DFT results

1. monoclinic ordered CdS0.6Se0.4 (Cm): DFT-PBE calculated smallest direct gap 0.736 eV
2. monoclinic LaScTa2O8 (Cm), neutral O-site vacancy (VO) (site 4 of 8), 24-atom supercell: PBE0 calculated widest gap near the Fermi level 2.948 eV, calculated gap between filled and empty levels 2.729 eV
3. ilmenite-type MnNiO3(0001) surface, thickness t = 18.2 Å: DFT-PBE (remark: not the ground state; doubtful) electron affinity 4.68 eV
4. hexagonal CaAgAs(11-20) surface (P63/mmc), thickness t = 8.8 Å: DFT (r2SCAN) mean distance to the nearest neighbour 2.694 Å, distance between the film's outermost nuclei 6.816 Å, shortest distance between two atoms 2.530 Å
5. orthorhombic LaOBiTe2 (Cmme), As dopant on a Te site (AsTe) (5-fold site), substitution level 1/12: DFT-PBEsol (remark: doubtful) net spin moment of the cell 0.252 μB, largest spin moment on one atom 0.078 μB
6. cubic ordered Cs0.25K0.75Cl (Im-3m): DFT (r2SCAN) hole mass (harmonic mean over directions) 1.657 m_e, energy of mixing from CsCl and KCl in the Pm-3m structure 34.72 meV/atom
7. monoclinic NbAsP (C2/m): PET-OMAD-S (machine-learned potential) formation energy -0.67 eV/atom
8. PdPb2 (I4/mcm), Ni substituting for Pd, 1 in 8: SevenNet-0 (machine-learned potential) substitution energy 0.92 eV
9. Cu2NiSn (Cmcm), (001) surface, 6.5 Å film: RPBE (remark: doubtful) density of states within about 0.2 eV of the Fermi level 0.603 states/eV per atom
10. rhombohedral ordered AlSe0.5S0.5 (R3m), Br dopant on a S site (BrS) (site 1 of 2), substitution level 1/8: PBE+D3(BJ) (remark: doubtful: the moment doesn't fit the electron count, so bands are partly filled on this k-mesh) net spin moment of the cell 0.875 μB, largest spin moment on one atom 0.047 μB
11. orthorhombic ScGaAlN3(010) surface (Imm2), thickness t = 4.3 Å: RPBE ionization potential 4.21 eV
12. tetragonal WGeSi(110) surface (I4mm), thickness t = 9.2 Å: DFT (LDA) work function 4.63 eV
13. AlB2-type YB2(11-20) surface (P6/mmm), thickness t = 9.8 Å: DFT (r2SCAN) work function 3.00 eV
14. orthorhombic WNb(010) surface (Cmmm), thickness t = 4.6 Å: DFT (r2SCAN) work function 4.61 eV
15. BiSbTe3 (C2/m): DFT (r2SCAN) volume 35.2 Å³/atom
16. hafnon (HfSiO4), (110) face, thickness t = 4.6 Å: DFT (LDA) electron affinity 4.21 eV